Calculated properties

LAK on r²SCAN geometries run on a-Ga-Zn-O (cation ratio Ga:Zn = 5:1), O atom (bonded to 2 Ga and 1 Zn; to 3 Ga without the defect; 3.48 Å from the defect) at an O vacancy (charge 0; the missing O was bonded to 3 Ga and 1 Zn; nearest metals Ga at 1.4 Å, Ga at 1.8 Å, Zn at 2.6 Å, Ga at 2.8 Å and Ga at 3.5 Å) (remark: such values missed their lab check; a learned potential made the glass; includes a lasting rearrangement of the glass) finished: ¹⁷O quadrupolar coupling constant C_Q = 4.67 MHz